Within r2SCAN meta-GGA, Pb3GeO8 (Immm) (remark: without scattering by electrons) is found to have a κ_L along a at room temperature (BTE, r2SCAN) of 7.04 W m-1 K-1, a lattice thermal conductivity along the b axis at room temperature (BTE, r2SCAN) of 5.34 W m-1 K-1, a c-axis lattice thermal conductivity at room temperature from the Boltzmann transport equation with r2SCAN of 6.09 W m-1 K-1, a direction-averaged phonon thermal conductivity of the isotopically pure crystal at room temperature from the Boltzmann transport equation with r2SCAN of 6.17 W m-1 K-1 and a LTC in the direction of easiest heat flow at room temperature from the phonon Boltzmann equation at the r2SCAN level of 7.04 W m-1 K-1.
BiLuS3 (#161) was studied in r2SCAN meta-GGA, where its κ_L along a at room temperature (BTE, r2SCAN) equals 2.26 W m-1 K-1, its lattice thermal conductivity along the b axis at room temperature (BTE, r2SCAN) equals 2.26 W m-1 K-1, its c-axis lattice thermal conductivity at room temperature from the Boltzmann transport equation with r2SCAN equals 2.68 W m-1 K-1, its thermal-conductivity-weighted median phonon mean free path at room temperature from r2SCAN BTE calculations equals 38.7 nm, its direction-averaged phonon thermal conductivity of the isotopically pure crystal at room temperature from the Boltzmann transport equation with r2SCAN equals 2.40 W m-1 K-1 and its four-phonon contribution to the total scattering rate of heat-carrying phonons at room temperature (BTE, r2SCAN) equals 10.2 %.
GaMg2AgS4 (#121) was studied in r2SCAN meta-GGA, where its κ_L along a at room temperature (BTE, r2SCAN) equals 3.57 W m-1 K-1, its lattice thermal conductivity along the b axis at room temperature (BTE, r2SCAN) equals 3.57 W m-1 K-1, its c-axis lattice thermal conductivity at room temperature from the Boltzmann transport equation with r2SCAN equals 2.99 W m-1 K-1, its thermal-conductivity-weighted median phonon mean free path at room temperature from r2SCAN BTE calculations equals 39.6 nm, its direction-averaged phonon thermal conductivity of the isotopically pure crystal at room temperature from the Boltzmann transport equation with r2SCAN equals 3.42 W m-1 K-1 and its four-phonon contribution to the total scattering rate of heat-carrying phonons at room temperature (BTE, r2SCAN) equals 22.2 %.
zircon-type TaBO4 was studied in r2SCAN meta-GGA, where its κ_L along a at room temperature (BTE, r2SCAN) equals 43.13 W m-1 K-1, its lattice thermal conductivity along the b axis at room temperature (BTE, r2SCAN) equals 43.13 W m-1 K-1, its c-axis lattice thermal conductivity at room temperature from the Boltzmann transport equation with r2SCAN equals 51.80 W m-1 K-1, its thermal-conductivity-weighted median phonon mean free path at room temperature from r2SCAN BTE calculations equals 188.0 nm, its four-phonon contribution to the total scattering rate of heat-carrying phonons at room temperature (BTE, r2SCAN) equals 2.4 % and its LTC in the direction of easiest heat flow at room temperature from the phonon Boltzmann equation at the r2SCAN level equals 51.80 W m-1 K-1.
Within r2SCAN meta-GGA, Cu2CdSiS4 (Pmn21) is found to have a κ_L along a at room temperature (BTE, r2SCAN) of 4.25 W m-1 K-1, a lattice thermal conductivity along the b axis at room temperature (BTE, r2SCAN) of 3.22 W m-1 K-1, a c-axis lattice thermal conductivity at room temperature from the Boltzmann transport equation with r2SCAN of 4.25 W m-1 K-1, a thermal-conductivity-weighted median phonon mean free path at room temperature from r2SCAN BTE calculations of 150.7 nm, a direction-averaged phonon thermal conductivity of the isotopically pure crystal at room temperature from the Boltzmann transport equation with r2SCAN of 3.94 W m-1 K-1 and a four-phonon contribution to the total scattering rate of heat-carrying phonons at room temperature (BTE, r2SCAN) of 13.3 %.
Within r2SCAN+rVV10, InPt2Se3 (#164) (remark: without scattering by electrons; metallic, and in good metals electrons carry most of the heat; the lattice part leaves out scattering by electrons, so may be too high) is found to have a κ_L along a at room temperature (BTE, r2SCAN) of 3.43 W m-1 K-1, a lattice thermal conductivity along the b axis at room temperature (BTE, r2SCAN) of 3.43 W m-1 K-1, a c-axis lattice thermal conductivity at room temperature from the Boltzmann transport equation with r2SCAN of 1.47 W m-1 K-1, a direction-averaged phonon thermal conductivity of the isotopically pure crystal at room temperature from the Boltzmann transport equation with r2SCAN of 2.82 W m-1 K-1 and a LTC in the direction of easiest heat flow at room temperature from the phonon Boltzmann equation at the r2SCAN level of 3.43 W m-1 K-1.
Within r2SCAN meta-GGA, Mn5CrO8 (C2/m) (remark: without scattering by spins) is found to have a κ_L along a at room temperature (BTE, r2SCAN) of 12.12 W m-1 K-1, a lattice thermal conductivity along the b axis at room temperature (BTE, r2SCAN) of 12.28 W m-1 K-1, a c-axis lattice thermal conductivity at room temperature from the Boltzmann transport equation with r2SCAN of 12.83 W m-1 K-1, a direction-averaged phonon thermal conductivity of the isotopically pure crystal at room temperature from the Boltzmann transport equation with r2SCAN of 11.99 W m-1 K-1 and a LTC in the direction of easiest heat flow at room temperature from the phonon Boltzmann equation at the r2SCAN level of 13.11 W m-1 K-1.
AuLuO2 (#194) was studied in r2SCAN meta-GGA, where its κ_L along a at room temperature (BTE, r2SCAN) equals 10.46 W m-1 K-1, its lattice thermal conductivity along the b axis at room temperature (BTE, r2SCAN) equals 10.46 W m-1 K-1, its c-axis lattice thermal conductivity at room temperature from the Boltzmann transport equation with r2SCAN equals 9.07 W m-1 K-1, its thermal-conductivity-weighted median phonon mean free path at room temperature from r2SCAN BTE calculations equals 67.9 nm, its direction-averaged phonon thermal conductivity of the isotopically pure crystal at room temperature from the Boltzmann transport equation with r2SCAN equals 10.01 W m-1 K-1 and its four-phonon contribution to the total scattering rate of heat-carrying phonons at room temperature (BTE, r2SCAN) equals 14.4 %.
Sr3B2S6 (#15) was studied in r2SCAN meta-GGA, where its κ_L along a at room temperature (BTE, r2SCAN) equals 1.83 W m-1 K-1, its lattice thermal conductivity along the b axis at room temperature (BTE, r2SCAN) equals 1.54 W m-1 K-1, its c-axis lattice thermal conductivity at room temperature from the Boltzmann transport equation with r2SCAN equals 1.42 W m-1 K-1, its thermal-conductivity-weighted median phonon mean free path at room temperature from r2SCAN BTE calculations equals 16.7 nm, its direction-averaged phonon thermal conductivity of the isotopically pure crystal at room temperature from the Boltzmann transport equation with r2SCAN equals 1.64 W m-1 K-1 and its four-phonon contribution to the total scattering rate of heat-carrying phonons at room temperature (BTE, r2SCAN) equals 8.2 %.
Ga2Te5 (#87) was studied in r2SCAN+rVV10, where its κ_L along a at room temperature (BTE, r2SCAN) equals 2.54 W m-1 K-1, its lattice thermal conductivity along the b axis at room temperature (BTE, r2SCAN) equals 2.54 W m-1 K-1, its c-axis lattice thermal conductivity at room temperature from the Boltzmann transport equation with r2SCAN equals 4.28 W m-1 K-1, its thermal-conductivity-weighted median phonon mean free path at room temperature from r2SCAN BTE calculations equals 55.5 nm, its direction-averaged phonon thermal conductivity of the isotopically pure crystal at room temperature from the Boltzmann transport equation with r2SCAN equals 3.18 W m-1 K-1 and its four-phonon contribution to the total scattering rate of heat-carrying phonons at room temperature (BTE, r2SCAN) equals 7.0 %.
AsS2 (#4) was studied in r2SCAN+rVV10, where its κ_L along a at room temperature (BTE, r2SCAN) equals 1.68 W m-1 K-1, its lattice thermal conductivity along the b axis at room temperature (BTE, r2SCAN) equals 1.21 W m-1 K-1, its c-axis lattice thermal conductivity at room temperature from the Boltzmann transport equation with r2SCAN equals 1.93 W m-1 K-1, its thermal-conductivity-weighted median phonon mean free path at room temperature from r2SCAN BTE calculations equals 25.2 nm, its direction-averaged phonon thermal conductivity of the isotopically pure crystal at room temperature from the Boltzmann transport equation with r2SCAN equals 1.69 W m-1 K-1 and its four-phonon contribution to the total scattering rate of heat-carrying phonons at room temperature (BTE, r2SCAN) equals 6.0 %.
Ca3Al2O6 (I4/mmm) was studied in r2SCAN meta-GGA, where its κ_L along a at room temperature (BTE, r2SCAN) equals 8.49 W m-1 K-1, its lattice thermal conductivity along the b axis at room temperature (BTE, r2SCAN) equals 8.49 W m-1 K-1, its c-axis lattice thermal conductivity at room temperature from the Boltzmann transport equation with r2SCAN equals 4.68 W m-1 K-1, its thermal-conductivity-weighted median phonon mean free path at room temperature from r2SCAN BTE calculations equals 5.8 nm, its direction-averaged phonon thermal conductivity of the isotopically pure crystal at room temperature from the Boltzmann transport equation with r2SCAN equals 7.25 W m-1 K-1 and its four-phonon contribution to the total scattering rate of heat-carrying phonons at room temperature (BTE, r2SCAN) equals 13.4 %.